Computed values

Calculations on MgSn2 (C2/c) with HSE06 yield a density of states N(E) averaged over approximately E_F ± 0.2 eV of 0.394 states/eV per atom. With MS0, we obtain for CaCuSb (P6_3/mmc) (on the lattice of CaCuAs) a density of states N(E) averaged over approximately E_F ± 0.2 eV of 0.235 states/eV per atom. With PBEsol, we obtain for Cu2Ni (Cmcm) (on the lattice of Cu2Al) a density of states N(E) averaged over approximately E_F ± 0.2 eV of 0.586 states/eV per atom, a free-carrier plasma energy averaged over all directions of 4.646 eV and a ρ_0λ averaged over transport directions of 11.39 10⁻¹⁶ Ω m². Calculations on TaAgAl (Imma) with r2SCAN+rVV10 yield a density of states N(E) averaged over approximately E_F ± 0.2 eV of 0.466 states/eV per atom. With HSE06, we obtain for NiAs-type PtSn (P63/mmc) (-1.5% biaxial strain in the (0001) plane) a density of states N(E) averaged over approximately E_F ± 0.2 eV of 0.297 states/eV per atom, a mean carrier speed at the Fermi energy of 12.55 10⁵ m/s, an elastic strain energy of 8.153 meV atom⁻¹ and an average of the two in-plane principal stresses (tension taken as positive) of -4.125 GPa. With HSE06, we obtain for IrAl5 (Pmmm) a density of states N(E) averaged over approximately E_F ± 0.2 eV of 0.310 states/eV per atom. Calculations on Ca2RhCuN (P4/mmm) with HSE06 yield a density of states N(E) averaged over approximately E_F ± 0.2 eV of 0.326 states/eV per atom, an arithmetic mean of the Voigt and Reuss shear moduli of 43.77 GPa, a VRH Young's modulus of 110.8 GPa, an elastic stiffness c11 of 125.8 GPa, an elastic stiffness c12 of 21.01 GPa and an elastic stiffness c13 of 40.81 GPa. Calculations on Nb4TiMo (P-3m1) with r2SCAN yield a density of states N(E) averaged over approximately E_F ± 0.2 eV of 1.230 states/eV per atom, a free-carrier plasma energy averaged over all directions of 6.143 eV, an unscreened plasma energy in the basal plane of 6.111 eV, a Drude ħω_p (c-axis component) of 6.206 eV, a ρ_0λ averaged over transport directions of 6.349 10⁻¹⁶ Ω m² and a basal-plane ρλ of 6.418 10⁻¹⁶ Ω m². Calculations on CoPdAg2In (P3m1) with WC yield a density of states N(E) averaged over approximately E_F ± 0.2 eV of 0.941 states/eV per atom, a spin polarization near the Fermi level of -58.32 % and a highest spin moment of any atom of 1.877 Bohr magnetons. Calculations on HfTi2N2 (Immm) with HSE06 yield a density of states N(E) averaged over approximately E_F ± 0.2 eV of 0.272 states/eV per atom. Calculations on Ta2NbC2Si (I4mm) with r2SCAN yield a density of states N(E) averaged over approximately E_F ± 0.2 eV of 0.205 states/eV per atom, a free-carrier plasma energy averaged over all directions of 2.995 eV, an unscreened plasma energy in the basal plane of 3.646 eV, a Drude ħω_p (c-axis component) of 0.560 eV, a ρ_0λ averaged over transport directions of 29.78 10⁻¹⁶ Ω m² and a basal-plane ρλ of 20.14 10⁻¹⁶ Ω m². Calculations on CaAlSb (I4/mmm) with LDA yield a density of states N(E) averaged over approximately E_F ± 0.2 eV of 0.477 states/eV per atom.